DFT results

free-standing (110) slab of tetragonal (P42/nmc) ZrO2 with 6 cation layers, reference cell for hkl: 3.6 × 3.6 × 5.2 Å, adsorbate loading per face: 2 H2O per 26 Å²
functional: LDA on r2SCAN+rVV10 geometries
remark: not checked against measurements
total energy referenced to the bulk monoclinic (P21/c) crystal and isolated H2O molecules at T = 0 K: -118.2 meV per cation
polymorph energy of the bulk from which the slab was cut, measured from the monoclinic (P21/c) bulk: 54.7 meV per cation

free-standing (010) slab of polar orthorhombic (Pca21) HfO2 with 8 cation layers, polar c axis, coverage of 2 H2O per 26 Å² on each face
functional: r2SCAN on r2SCAN+rVV10 geometries
remark: not checked against measurements
total energy referenced to the bulk monoclinic (P21/c) crystal and isolated H2O molecules at T = 0 K: 23.8 meV per cation
polymorph energy of the bulk from which the slab was cut, measured from the monoclinic (P21/c) bulk: 61.7 meV per cation

free-standing (010) slab of polar orthorhombic (Pca21) Hf0.5Zr0.5O2 with 6 cation layers, c as the polar axis, Hf layers alternating with Zr layers, each surface carrying 1 adsorbed H2O per 27 Å²
functional: one-shot HSE06 on r2SCAN+rVV10 orbitals and geometries
remark: not checked against measurements
total energy referenced to the bulk monoclinic (P21/c) crystal and isolated H2O molecules at T = 0 K: 282.6 meV per cation
polymorph energy of the bulk from which the slab was cut, measured from the monoclinic (P21/c) bulk: 66.1 meV per cation